Calculations on the gas-phase reaction IrCp(CO)(PF3) → IrCp(CO) + PF3 with PBE0-D3(BJ) yield a r(Ir-P), leaving ligand, reactant geometry of 2.129 angstrom, a cumulative Wiberg-Mayer bond order of the leaving ligand to the remaining fragment of 0.97, a relaxed force constant of the breaking bond of 360 N/m, a total Bader charge of the departing ligand in the reactant complex of 0.08 e and a non-ZPE-corrected dissociation energy to fragments in their unrelaxed geometries of 315 kJ/mol.